| Crystal | System | Functional | Mean bond length from Fe to the ligand's ring N [Å] | Mean bond length from Fe to water [Å] | Number of hydrogen bonds donated to the outer waters | Number of hydrogen bonds accepted from the outer waters |
|---|---|---|---|---|---|---|
| [Fe(C2H3N3)2(H2O)4]2+ (solvent: water) | octahedral, quintet, ligand bound by 2 ring N, protonated at ring N ×2; ligand, in any protonation state: 1,2,4-triazole | B3LYP-D4/C-PCM with 12 explicit outer waters | 2.167 | 2.189 | 8 | 4 |